According to AM05, LaPdGeP (P4/nmm, no. 129) has a density of states within about 0.2 eV of the Fermi level of 0.490 states/eV per atom.
According to rSCAN, ordered HfS1.5Te0.5 (P3m1, no. 156) has a density of states within about 0.2 eV of the Fermi level of 0.200 states/eV per atom.
According to r2SCAN meta-GGA, YNbGe (P4/nmm, no. 129) (remark: doubtful: the average over energy may be far from the value at the Fermi level itself, and can even change the other way) has a density of states within about 0.2 eV of the Fermi level of 1.015 states/eV per atom.
At the r2SCAN meta-GGA level, InGa3N3As (Cm) (+3% biaxial strain in the (010) plane) shows a density of states within about 0.2 eV of the Fermi level of 0.080 states/eV per atom, an energy relative to the unstrained cell of 20.97 meV/atom and a mean in-plane stress, positive in tension of 7.224 GPa.
At the SG4 level, SrMgAuSi2 (I-4m2, no. 119) shows a density of states within about 0.2 eV of the Fermi level of 0.236 states/eV per atom.
According to optB88-vdW, CaCoRuGe2 (I-4m2, no. 119) has a density of states within about 0.2 eV of the Fermi level of 0.608 states/eV per atom.
According to r2SCAN+SOC, W4Nb3 (I4/mmm, no. 139) has a density of states within about 0.2 eV of the Fermi level of 0.494 states/eV per atom.
According to HSE06 hybrid DFT, MnPd5P (P4/mmm, no. 123) has a density of states within about 0.2 eV of the Fermi level of 0.211 states/eV per atom, a spin polarisation near the Fermi level of 34.09 % and a largest spin moment on one atom of 4.532 μB.